DFT results

At the rev-vdW-DF2 level, COOH adsorbed on Ir(111) precovered with 3.1 acac per nm² (1.61 nm² cell, acac: acetylacetonate) (remark: an adsorbed state may be short-lived; the layer has a lower arrangement that the search missed; the search may have missed a lower arrangement of the layer) shows a shortest adsorbate-to-substrate O–Ir bond distance of 2.21 Å, a shortest adsorbate-to-substrate C–Ir bond distance of 1.97 Å, a r_max(O–C), adsorbate-internal bonds of 1.36 Å and a length of the O–H bond in the adsorbed state of 0.98 Å.